Calculated properties

Within HSE03, CaCu2GaGe [Imm2, orthorhombic] is found to have a DOS near E_F (about ±0.2 eV) of 0.329 states/eV per atom.
Within WC, LaFeCN [P4/nmm] is found to have a DOS near E_F (about ±0.2 eV) of 0.401 states/eV per atom.
The (10-10) surface of ScZn6Zr2 [P6/mmm, hexagonal] (19.2 Å film) was studied in PBEsol, where its DOS near E_F (about ±0.2 eV) equals 0.896 states/eV per atom.
Within r²SCAN+D3(BJ), the (100) surface of V5Pd [C2/m] (8.9 Å film) is found to have a DOS near E_F (about ±0.2 eV) of 0.971 states/eV per atom.